DFT results

monoclinic Sc$_{3}$Tl$_{2}$InTe$_{6}$ (C2/m) was studied in BEEF-vdW, where its energy relative to the composition-weighted average of ScInTe$_{2}$ and ScTlTe$_{2}$ in their R-3m forms equals 0.534 meV/atom. Within DFT (LDA), rhombohedral BiGaO$_{3}$ (R-3) (remark: without LO-TO splitting) is found to have an ω$_{max}$(Γ) of 672 cm-1. hexagonal NbPdGe (P-6m2) was studied in PET-OMat-S (machine-learned potential), where its average volume per atom equals 16.2 Å3/atom. cubic Ba$_{3}$MgO (Pm-3m) (-2% (001) biaxial strain) was studied in SCAN, where its theoretical energy band gap equals 0.00 eV. Within SG4, triclinic ordered AlSeBr$_{0.25}$Cl$_{0.25}$I$_{0.5}$ (P1) is found to have an average high-frequency dielectric constant of 4.258 and a mean long-wavelength refractive index of 2.063. tetragonal Al$_{2}$BP$_{2}$As (I-4m2) (-1.6% (001) biaxial strain) was studied in DSH, where its theoretical min. direct gap equals 1.683 eV. monoclinic CsLi$_{2}$Cl$_{2}$I (P2$_{1}$/m) was studied in hybrid DFT (HSE06), where its enthalpy of formation equals -1.84 eV per atom. Within CHGNet 0.3.0 (machine-learned potential), A15 V$_{3}$Pt (remark: without LO-TO splitting) is found to have an ω$_{max}$(Γ) of 143 cm-1. trigonal Ba$_{2}$CaS$_{3}$ (P-3m1) was studied in DFT (PBEsol), where its theoretical energy band gap equals 1.92 eV. Within optPBE-vdW, Ti3Te2 (I4/mmm) is found to have an elastic modulus C$_{33}$ of 40.69 GPa, an elastic modulus C$_{44}$ of 12.74 GPa and a Voigt-Reuss-Hill Poisson ratio ν$_{VRH}$ of 0.236. Within DFT (PBEsol), rhombohedral RbNaLiAs (R3m) is found to have an elastic modulus C$_{44}$ of 4.37 GPa, a Voigt-Reuss-Hill Poisson ratio ν$_{VRH}$ of 0.255, an isotropic aggregate V$_{P}$ of 3.251 km s⁻¹, an isotropic aggregate V$_{S}$ of 1.864 km s⁻¹ and a Debye temperature from elastic constants of 198.9 K. Within hybrid DFT (HSE06), tetragonal Cd$_{5}$OS$_{4}$ (I-4m2) is found to have a lowest optical phonon frequency at Γ (imaginary shown as negative) of 40.70 cm-1. B5P2AsBi2 (C2) (at 20 GPa) was studied in DFT (r2SCAN), where its longest Bi bond length in the first coordination shell equals 2.261 Å and its volume strain ε$_{V}$ equals -11.76 %. Within optPBE-vdW, Hf2S (P63/mmc) (+2.4% uniaxial strain along [11-20], other dimensions held) (remark: without LO-TO splitting) is found to have an ω$_{max}$(Γ) of 294 cm-1. Within optB88-vdW, hexagonal Fe$_{3}$Pt$_{3}$Sb$_{2}$As (P-6) is found to have a total magnetic moment per atom of 0.87 μB/atom. trigonal BaPtBiO$_{6}$ (P312) was studied in MACE-MPA-0 (machine-learned potential), where its enthalpy of formation equals -1.38 eV per atom.